(11-22)[1-100] symmetric tilt boundary in hexagonal close-packed Ru, uniaxial tensile strain along the GB normal, no Poisson contraction, 0 K, 44-site bicrystal, narrowest width 4.7 Å, GB separation 13 Å, cutoff energy 450 eV by RPBE (remark: not checked against measurements; a rearranged structure's, as it gave way in part first, so it may depend much on the loading steps; usually a few % past an instability) => theoretical tensile strength from the maximum of the normal stress–strain curve 33.5 GPa
wurtzite GaN [P63mc], Li on Ga's site next to S on N's site, charge +1, spin 1, about Cs symmetry, nucleus: Ga with 3 N at 1.91 to 1.93 Å and 1 S at 2.29 Å, 4.87 Å from the atom with the most spin by HSE06 => ⁶⁹Ga quadrupole coupling constant 36.6 MHz, quadrupolar asymmetry parameter ηQ 0.27, site spin magnetisation (Voronoi-cell integration) 0.005 electrons, p contribution to the site's PAW-sphere spin magnetisation 0.002 electrons, Nd↑ − Nd↓ in the atom's PAW sphere 0.002 electrons
hydroxylated monoclinic HfO2(001), with 7.6 bridging OH per nm², then modified (OH replaced by Br: 5.7 per nm²), recoil ejection of HfBr from the surface, kick along the outward surface normal applied to HfBr as a unit, bridging ligands included, 4 Hf-O, 1 Hf-Br and 1 Br-Hf surface bonds, Hf 2.67 Å beneath the topmost atom, 1.06 nm² supercell, T = 0 K by r2SCAN molecular dynamics (remark: not checked against measurements; may be off, as the trajectory didn't conserve energy well) => estimated residual outward kinetic energy of HfBr2O after escape, for a recoil energy of 15.82 eV 0.74 eV
H3PO4 + GeF3(NH2) → NH3 + P(O)(OH)2(OGeF3) (in water), undissociated species, c = 1 mol/L, pure H2O as implicit solvent only by LC-ωPBE-D3(BJ)/SMD//B3LYP-D4 (remark: checked against only a few measurements) => ΔG at 25 °C 25.0 kJ/mol
non-crystalline In–Ga–Zn oxide with [In]:[Ga]:[Zn] = 2:3:1, In atom (bonded to 6 O; 3.33 Å from the defect) at interstitial H (charge -1; as H on metal; nearest metals Ga at 1.6 Å, In at 1.9 Å, Ga at 2.9 Å, In at 3.3 Å and Ga at 3.4 Å) by r2SCAN (remark: such values missed their lab check, which had only other elements; a learned potential made the glass; usually not the lowest form at this charge; includes a lasting rearrangement of the glass) => nuclear quadrupole interaction constant C_Q(¹¹⁵In) 87 MHz, ηQ 0.86
Si(001)-2×1 surface without adsorbates, band of the Ge-H stretch of GeH3 bonded to Si (the higher in wavenumber of 2 such; one mode per cell) at the reacting site after the step GeH4(g) → GeH3* + H* (at the two atoms of one dimer (bare Si and bare Sn)), 2.4 nm² per periodic cell by r2SCAN+rVV10 (remark: the product may have lower forms) => average bond length for the stretching mode 1.529 Å, Cartesian interatomic force constant along the bond 15.7 eV/Å²
fluorine-passivated α-Al2O3(0001) with 15.3 fluorine atoms per nm², ligand transfer F* + GaCl3 → Cl* + GaFCl2, which hands Cl to a top Al atom (originally bonded to 3 O and 3 F), 1.37 nm² slab cell by ωB97M-V//r2SCAN+rVV10 (remark: not checked against measurements) => adsorption energy E_ads prior to reaction, with negative values for exothermic adsorption -0.41 eV, E_rxn for the most stable form of the surface found, isolated reactants to isolated products 1.43 eV
polar orthorhombic (Pca21) HfO2 with Y on 12.5% of the cation sites and compensating vacancies on 3.12% of the O sites, (111) film at -2% biaxial strain, one quasi-random Hf28Y4O62 cell, single domain, axis 1 the long one and 3 along the polarization as counted from fluorite by r2SCAN (remark: not checked against measurements) => elastic stiffness C44 82 GPa, elastic stiffness C55 73 GPa, elastic stiffness C66 108 GPa